Simulation summary

r2SCAN meta-GGA run on 4H-SiC (P6_3mc, #186), Au_i (remark: the guest may have taken a host atom's site) finished: Bader charge on Au for defect charge state q = +2 = -0.06 e